{"compound": "tetragonal MoTiSi", "space_group": "P4/nmm", "method": "optB88-vdW", "formation energy [eV atom⁻¹]": -0.5}
{"compound": "orthorhombic Al4N3As", "space_group": "Pmm2", "method": "HSE06 hybrid DFT", "remark": "doubtful: it includes the strain energy of another functional's geometry", "formation energy [eV atom⁻¹]": -1.0}
{"compound": "monoclinic Cu2Ir3CoBa2", "space_group": "Pm", "method": "GGA-PBEsol", "formation energy [eV atom⁻¹]": 0.0}
{"compound": "cubic indium antimonate", "space_group": "F-43m", "method": "MS-PBEl", "formation energy [eV atom⁻¹]": -1.1}
{"compound": "rhombohedral Ag2CuMg4", "space_group": "R-3m", "method": "GGA-PBEsol", "formation energy [eV atom⁻¹]": -0.1}
{"compound": "rhombohedral AlZnAsSe", "space_group": "R3m", "method": "PET-OMat-S (machine-learned potential)", "formation energy [eV atom⁻¹]": -0.6}
{"compound": "cubic Ag7Ir", "space_group": "Fm-3m", "method": "DFT-LDA", "formation energy [eV atom⁻¹]": 0.2}
{"compound": "LiLa2CuO2Te2", "space_group": "P-4m2", "method": "r2SCAN+D4", "formation energy [eV atom⁻¹]": -2.3}